Calculated properties

Formula  Space group  System  Theory  Remark  Result
bare Cu(111) against β-Si₃N₄(0001) with OH and NH densities of 6.0 and 6.0 nm⁻²  -  initial uptake of (cyclopentadienyl)trimethoxohafnium with no inhibitor, precursor supplied at 10 Pa  transition-state theory on r²SCAN+rVV10 (no better than guessing on published processes)  this method missed its lab check on sticking probabilities; first steps on ideal surfaces, not a film's selectivity; the limits are for a further step that takes 1 s or no time; the slab has a lower form; this approach missed its lab check on selectivity  lower limit of the base-10 logarithm of the rate of uptake on Cu(111) relative to that on hydroxylated Si₃N₄ at 150 °C -1.7; lower limit of the base-10 logarithm of the rate of uptake on Cu(111) relative to that on hydroxylated Si₃N₄ at 250 °C -5.0; lower limit of the base-10 logarithm of the rate of uptake on Cu(111) relative to that on hydroxylated Si₃N₄ at 350 °C -5.5; upper-bound log₁₀ uptake-rate ratio, Cu(111)/hydroxylated Si₃N₄, at 150 °C -0.2; upper-bound log₁₀ uptake-rate ratio, Cu(111)/hydroxylated Si₃N₄, at 250 °C -1.2; upper-bound log₁₀ uptake-rate ratio, Cu(111)/hydroxylated Si₃N₄, at 350 °C -1.3
orthorhombic In₄IrBa  Pmma, #51  r²SCAN geometry, b < c < a setting  r²SCAN + Boltzmann transport with a constant mean free path  this method missed its lab check  low-field Hall coefficient R0 for H ∥ a at T = 295 K 7.80 ×10⁻¹⁰ m³/C; ordinary low-field Hall coefficient RH for B ∥ b at 295 K (negative for electrons) 14.7 ×10⁻¹⁰ m³/C; ordinary part of the weak-field Hall coefficient at 295 K for H//c (RH < 0 if electron-like) 9.47 ×10⁻¹⁰ m³/C; orientationally averaged weak-field ordinary Hall coefficient at 295 K 10.7 ×10⁻¹⁰ m³/C
gas-phase reaction AsBr3 + H2O → AsBr2(OH) + HBr  -  -  transition-state theory on CCSD(T)//PBE0-D3(BJ)  not checked against measurements; the barrier from the reactants' complex may be much higher  log10 of the reaction frequency per molecule (s⁻¹) in 100 Pa of co-reactant at 200 °C -5.0; log10 of the reaction frequency per molecule (s⁻¹) in 100 Pa of co-reactant at 300 °C -3.6; log10 of the reaction frequency per molecule (s⁻¹) in 100 Pa of co-reactant at 400 °C -2.6
bilayer of a-HfO₂ on top of a-In₂O₃  -  O atom (bonded to 3 In at 2.06 to 2.13 Å; 3.1 Å from the defect's centre; 2.8 Å into the amorphous In2O3 from the interface) at an O vacancy with added NH (charge 0; 1.0 Å into the amorphous In2O3 from the interface) in a stack  r²SCAN ΔSCF on HSE06 geometries  atoms' shifts narrowly missed their lab check; one small model of the interface  core-level shift (CLS) of O 1s from its mean binding energy inside the pristine (defect-free) amorphous In₂O₃ 0.06 eV
Si(001)-(2×1) with H on the surrounding sites and one Sn atom in the nearest non-bonded equivalent top-layer site  -  reaction SiHCl3(g) → SiHCl2* + Cl* (dissociative adsorption) at the two atoms of one dimer (bare Si and bare Si), lateral cell area of 2.36 nm²  r²SCAN+rVV10  -  zero-point correction to Ea from the adsorbed state -0.01 eV; ZPE correction to the transition state energy, referenced to the separated reactants 0.00 eV; zero-point correction to E_ads before reaction 0.01 eV; ZPE correction to the reaction energy, separated reactants → product 0.02 eV
reaction BC* → B* + C* on Ni-terminated δ-Ni2Si(100) (axes b < a < c)  -  -  harmonic transition-state theory on optB88-vdW//rev-vdW-DF2  the same calculation in rev-vdW-DF2 missed its lab check on barriers  log10(kf/s⁻¹) at 200 °C -1.3; log10(kf/s⁻¹) at 300 °C 1.2; log10(kf/s⁻¹) at 400 °C 3.0; log10 kb (s⁻¹ per site, unit coverages) at 300 °C 7.3
wz-AlN:B,Gd with 16.7% B and 16.7% Gd as percentages of all cation sites  -  fully relaxed, single Al₃₂B₈Gd₈N₄₈ SQS, single domain  r²SCAN  the same calculation in r2SCAN+rVV10 missed its lab check  piezoelectric modulus d33 8.6 pm/V; piezoelectric modulus d31 -3.9 pm/V; piezoelectric modulus d15 -4.0 pm/V; clamped-film piezoelectric coefficient d33,f along c 5.43 pm/V
BN  F-43m  vacancy of N, charge -1, atom: N with 4 B at 1.54 to 1.56 Å, 2.6 Å from the defect  PBEsol ΔSCF on r²SCAN geometries  such values missed their lab check  N 1s core-level shift relative to the perfect crystal -0.81 eV
CsCl-type IrAl(110) capped with a thin melt-quenched SiOCH layer  -  areal atomic density of layer 54 nm⁻², 2 samples averaged, 101 Å² periodic surface cell  PBEsol with spin–orbit coupling + Boltzmann transport  the same calculation in r2SCAN missed its lab check on pure metals; a learned potential made the layer; a wider cell would probably scatter more  diffuse scattering fraction 1 - p (0 for specular scattering) 0.377; surface-scattering contribution to the resistivity–thickness product per surface, thick-film limit, averaged over current directions 16.37 μΩ cm nm; one surface's contribution to (ρ − ρ0)d in a thick film with current along [001] 11.47 μΩ cm nm; one surface's contribution to (ρ − ρ0)d in a thick film with current along [11̄0] 21.13 μΩ cm nm
Mo (110), bare  -  reaction IMe → C5H7N2* + H* (by C-H scission; IMe = 1,3-dimethylimidazol-2-ylidene), 1.12 nm² supercell, gas pressure 10 Pa  transition-state theory on optB88-vdW//r²SCAN+rVV10  r2SCAN+rVV10 missed its lab check on sticking probabilities; assumes that the H is carried off  log10 of the site-normalised net rate (s⁻¹) at 150 °C, parallel reactions not considered 2.7; log10 of the site-normalised net rate (s⁻¹) at 250 °C, parallel reactions not considered 4.2; log10 of the site-normalised net rate (s⁻¹) at 350 °C, parallel reactions not considered 4.3; log10 of the site-normalised net rate (s⁻¹) at 450 °C, parallel reactions not considered 4.3
tetragonal (P42/nmc) Hf0.5Zr0.5O2 with Ga on 6.25% of the cation sites and Ta on 6.25% of the cation sites  -  stress-free, one quasi-random Hf14Zr14Ga2Ta2O64 cell  r²SCAN  not checked against measurements; the tetragonal cell has distorted in this method  shortest edge length of the pseudo-cubic unit cell 5.066 Å; intermediate pseudocubic lattice parameter 5.095 Å; length of the longest pseudocubic cell edge 5.264 Å
*Al(C₂H₅)Br → *AlBr + *C₂H₅ on the Al-terminated (110) facet of Al₃Ti  -  -  RPBE//rev-vdW-DF2  -  reaction barrier measured from the adsorbed reactant 0.46 eV
IrF₃/Ir(111) adsorption system  -  -  rev-vdW-DF2  -  shortest Ir-Ir bond length at the adsorbate/surface interface 2.47 Å; shortest F–Ir bond length between adsorbate and surface 2.18 Å; longest iridium-fluorine bond length in the adsorbate 2.02 Å
monoclinic HfO₂  P2₁/c, #14  indium substitutional on hafnium, net spin moment: 1 μB for charge 0, 0 μB for charge -1  DD-r²SCAN + one-dimensional multiphonon theory with HSE06 coupling  the same atoms are lower as another defect; the host also self-traps holes; from an extrapolated curve; near or past the s-wave limit, so it only shows fast capture; such values missed their lab check badly, and real capture can be far faster  σp(T = 300 K) for direct multiphonon capture of a hole at a defect of charge -1 1.6e-12 cm²
the reaction SiN(CH3)2* + H* → HN(CH3)2* + Si* on Si-terminated Mo3Si(110)  -  -  rev-vdW-DF2  this method missed its lab check  activation energy Ea (reference: reactants adsorbed separately) 1.19 eV
β-Si₃N₄  -  nitrogen vacancy complexed with a silicon-on-nitrogen antisite, 3-fold Si-coordinated N site (mean distance 1.74 Å) and 3-fold Si-coordinated N site (mean distance 1.74 Å), total magnetic moment 1 μB for q = -1 and 0 μB for q = -2  HISS  one charge is never the lowest (negative U)  offset ΔQ of the potential energy curve minima for charge states -1 and -2 1.88 amu^½ Å; peak atomic displacement for the -1/-2 charge-state pair 0.19 Å